Simulation summary

Compound, System, Theory, Remark, Difference in polarization between the domains on either side of the wall [μC cm⁻²]
(110)-oriented 180° domain wall in tetragonal BaTiO₃, at -0.5% biaxial strain across the polar axis, DFT-r2SCAN, not checked against measurements, 85.8
180° ferroelectric domain wall lying in the (314̄0) plane of wurtzite CuI, "an IDB* with a kink every 3½ cells, whose step moves those kinks", r²SCAN+rVV10, not checked against measurements, 53.3